formula	space group	case	method	remark	result	lab value
LaPTe	Pnma	-	SevenNet-l3i5 (machine-learned potential)	without LO-TO splitting	highest Γ-point phonon frequency 261 cm^-1	-
Ti-V compound TiV$_5$	C2/m	Zr incorporated on the Ti sublattice (Zr$_\text{Ti}$), 1 in 4	optB88-vdW	-	D(E) averaged from about 0.4 eV below to about 0.4 eV above E$_F$ 1.588 states/eV per atom	-
mercury zinc sulfide Hg$_2$ZnS$_3$	Cmc2$_1$	-	r²SCAN+D3(BJ)	-	calculated min. direct gap 0.672 eV	-
Br$_4$KOOs	C2/m	ultrathin sheet, 1 layer	vdW-DF-cx	-	cleavage energy E$_{cl}$ 0.35 J/m2	-
Ti5Co6Cu	Immm	(001) surface, 6.0 Å film	PET-OMat-S (machine-learned potential)	-	surface energy σ 2.08 J/m2	-
magnesium lead selenide MgPbSe$_2$	C2/m	-	HSE06	-	shortest interatomic contact 2.697 Å	-
MgZn2CoF8	P-1	-	r²SCAN	-	mean separation ⟨d⟩ between zinc and its 6 closest neighbors 2.035 Å	-
Ir-Pt compound Ir$_2$Pt	P-3m1	(0001)-oriented surface, 20.0 Å film	r²SCAN	-	D(E) averaged from about 0.2 eV below to about 0.2 eV above E$_F$ 1.247 states/eV per atom	-
CdCs$_2$GeTe$_4$(100) surface	I-42m	4.5 Å film	r²SCAN+D3(BJ)	-	calculated min. direct gap 1.735 eV	-
gamma-CuI	F-43m	(110) surface, 12.6 Å film	rVV10	-	E$_{vac}$ − E$_{CBM}$ 3.36 eV	CuI (F-43m): electron affinity 3 eV
hafnium titanium nitride HfTi$_2$N$_2$	Immm	(100)-oriented surface, 9.3 Å film	r²SCAN	-	D(E) averaged from about 0.2 eV below to about 0.2 eV above E$_F$ 0.602 states/eV per atom	-
ordered In$_{0.75}$Al$_{0.25}$P$_{0.625}$Sb$_{0.375}$	Pm	neutral P vacancy (V$_\text{P}$) (site 4 of 5), 32-atom cell, from the pure elements	r²SCAN+D3(BJ)-ATM	doubtful	energy of formation 2.26 eV	-
TaRuCu2Pt2	Imm2	-	PBEsol	doubtful: the cell and its end members may not have kept one structure	enthalpy of mixing ΔH$_{mix}$ from the F-43m end members TaRuCu$_4$ and TaRuPt$_4$ -95.43 meV atom⁻¹	-
lithium scandium tetrafluoride(001) surface	I4$_1$/a	10.0 Å film	r²SCAN	-	E$_{vac}$ − E$_{CBM}$ 2.98 eV	-
Ni-Ag-Al compound NiAg$_7$Al$_8$	Pm-3m	-	LDA	doubtful: the cell and its end members may not have kept one structure	enthalpy of mixing ΔH$_{mix}$ from the Pm-3m end members NiAl and AgAl 10.89 meV atom⁻¹	-
V-Ni-Ga compound VNiGa	P6$_3$/mmc	(10-10)-oriented surface, 10.7 Å film	PBEsol	-	calculated E$_{gap}$ 0.00 eV	-